DFT results

When an IrCuS₂(100) slab (C2/m) (11.7 Å film) is calculated with optB86b-vdW, the electron affinity is 3.89 eV.

When Sn₃TiS₈ (P3m1) is calculated with rVV10, the calculated widest gap near the Fermi level is 0.491 eV and the calculated gap between filled and empty levels is 0.491 eV.

We ran r2SCAN+rVV10 on S substituting for O (next to 2 B) in Ca2B2SiO7 (P-421m) (1 in 28) and found that its calculated widest gap near the Fermi level is 5.134 eV and its calculated gap between filled and empty levels is 5.134 eV.

When As substituting for Ge in ilmenite-type MgGeO3 (R-3) (1 in 8) is calculated with HSE06, the lattice constant a is 4.961 Å, the lattice constant c is 13.76 Å, the mean distance from the doped site to its 6 nearest neighbours is 1.980 Å and the change in volume per atom is 1.159 %.